Calculated properties

With one-shot HSE06 on r²SCAN+rVV10 orbitals and geometries, we obtain for a slab model of the orthorhombic Pbcn HfO2 (001) surface (free-standing, 6 cation layers) (indexed on a 4.9 × 5.7 × 5.2 Å cell, bare) (remark: this method missed its lab check; the k-mesh can miss a band edge) an ionisation energy (from the bulk band edge, mean of both faces) of 8.43 eV.
Calculations on a free-standing Hf0.5Zr0.5O2 slab (parent phase: polar orthorhombic Pca21, orientation: (111), cation layers: 2) (polar axis c, Hf and Zr in alternate planes, with 4 H2O taken up on each face per 45 Å² cell) with HSE06 on r²SCAN+rVV10 geometries (remark: not checked against measurements; some molecules are loosely bound and turn easily; sensitive to the arrangement of H; the k-mesh can miss a band edge) yield an ionisation energy (polarization's positive face) of 6.45 eV, an ionisation energy (polarization's negative face) of 6.82 eV, an electron affinity (polarization's positive face) of 0.95 eV, an electron affinity (polarization's negative face) of 1.33 eV and a calculated band gap (counting any surface states) of 5.5 eV.
Calculations on a free-standing (101) film of 4 cation layers cut from polar orthorhombic (Pca21) ZrO2 (polar axis c, with 1 × (F⁻ added on the positive face and O replaced by F on the negative face) per 37 Å² cell) with HSE06 on r²SCAN+rVV10 geometries (remark: this method missed its lab check; the k-mesh can miss a band edge) yield an ionisation energy (from the bulk band edge, polarization's positive face) of 7.91 eV and an ionisation energy (from the bulk band edge, polarization's negative face) of 8.61 eV.